Computed values

1. Zr$_3$Cu$_3$PdSi$_2$ [P$\bar{6}$2m, No. 189]: WC (remark: doubtful: it includes the strain energy of another functional's geometry) energy of mixing from Zr3Cu4Si2 and Zr3Pd4Si2 in the P31m structure 22.83 meV/atom